Simulation summary

1. gaseous GaMe3(AsH3), name: (arsine)trimethylgallium: ωB97X-D3(BJ) zero-point energy 3.583 eV
2. gaseous GaCl2(OPh)⁻, doublet, anion of: dichloro(phenoxo)gallium: ωB97X-D3(BJ) zero-point energy 2.632 eV
3. gaseous SiClBrI⁺, singlet, cation of: bromochloroiodosilyl radical: ωB97X-D3(BJ) zero-point energy 0.128 eV
4. gaseous SiMe2I⁺, singlet, cation of: iododimethylsilicon: ωB97X-D3(BJ) zero-point energy 2.030 eV
5. gaseous Ru(cod)(CO)⁺, doublet, cation of: carbonyl(1,5-cyclooctadiene)ruthenium: ωB97X-D3(BJ) zero-point energy 5.265 eV
6. gaseous GeEt2Cl2⁺, doublet, cation of: dichlorodiethylgermane: ωB97X-D3(BJ) zero-point energy 3.604 eV
7. gaseous SnH2(SiH3)⁺, singlet, cation of: dihydrido(silyl)tin: ωB97X-D3(BJ) zero-point energy 1.028 eV, lowest harmonic wavenumber 27 cm-1, highest harmonic wavenumber 2329 cm-1
8. gaseous Si(O)HBr, name: bromohydridooxosilicon: ωB97X-D3(BJ) zero-point energy 0.353 eV
9. gaseous Zn(OH)2⁻, doublet, anion of: dihydroxozinc: ωB97X-D3(BJ) zero-point energy 0.669 eV, lowest harmonic wavenumber 121 cm-1, highest harmonic wavenumber 3886 cm-1
10. gaseous Mn(iPr-amd), name: (N,N'-diisopropylacetamidinato)manganese: ωB97X-D3(BJ) zero-point energy 6.676 eV
11. gaseous SiCl(NCO)⁻, doublet, anion of: chloro(isocyanato)silicon: ωB97X-D3(BJ) zero-point energy 0.387 eV, lowest harmonic wavenumber 37 cm-1, highest harmonic wavenumber 2350 cm-1
12. gaseous MoHF5⁺, doublet, rearranged, cation of: pentafluorohydridomolybdenum: ωB97X-D3(BJ) zero-point energy 0.578 eV, lowest harmonic wavenumber 72 cm-1, highest harmonic wavenumber 3895 cm-1